Simulation summary

Li6B4O9 in P21/c, no. 14 | r2SCAN | elastic constant (C44) 55.2 GPa | elastic constant (C55) 9.6 GPa | elastic constant (C66) 14.4 GPa | elastic constant (C15) 7.9 GPa | elastic constant (C25) 13.4 GPa | elastic constant (C35) 13.2 GPa
ScCoRuSi in F-43m, no. 216 | r2SCAN | interband ε2 (0.5 eV) 19 | interband ε2 (0.75 eV) 18 | interband ε2 (1 eV) 34 | interband ε2 (1.25 eV) 32 | interband ε2 (1.5 eV) 30 | interband ε2 (2 eV) 19